According to r²SCAN, Y2AsTe [R3m, no. 160] (on the lattice of Sc2AsTe) has a resistivity at 300 K of 30 μΩ cm. At the PBEsol level, MoZrGe2Si2 [C2/m, no. 12] shows a resistivity at 300 K of 19 μΩ cm. According to r²SCAN, RuIrCu [P4/nmm] has a resistivity at 300 K of 16 μΩ cm. According to PBEsol, Al2NiLi [Fm-3m, no. 225] has a resistivity at 300 K of 5 μΩ cm. According to r²SCAN, AlAg6Mg [P-6m2, no. 187] has a resistivity at 300 K of 7 μΩ cm. At the PBEsol level, Rh3MgB [P63/mmc, no. 194] shows a resistivity at 300 K of 29 μΩ cm. At the r²SCAN level, W3Mo2C5 [Amm2, no. 38] (on the lattice of Ta2W3C5) shows a resistivity at 300 K of 14 μΩ cm. According to PBEsol, MoGeSi [C2/m, no. 12] has a resistivity at 300 K of 19 μΩ cm.